DFT results

With r2SCAN+rVV10//rev-vdW-DF2, we obtain for the reaction H2* + Cl* → HCl* + H* on Si-terminated NiSi2(111) precovered with 9.5 Cl per nm² (1.15 nm² surface supercell) (remark: not checked against measurements; the surface itself rearranges) a reaction energy at infinite separation of the adsorbed species of -0.16 eV.
With r2SCAN on r2SCAN+rVV10 geometries, we obtain for the reaction Si-OH + H2S → Si-SH + H2O of one molecule with one Si-OH bond in a-SiO2 with OH:Si = 1:6 (Si36O75H6 cell) (single reaction site chosen for low E_product, 1.62 Å bond, first shell of attacked Si: 4 O, of leaving O: 1 H and 1 Si, θ(Si–O–H) = 118°) (remark: the same calculation in r2SCAN+rVV10 missed its lab check on reaction energies; the glass is a bond-switching model) an overall reaction energy from the separated molecule and glass to the reacted glass and gaseous by-product (negative if exothermic) of 0.65 eV.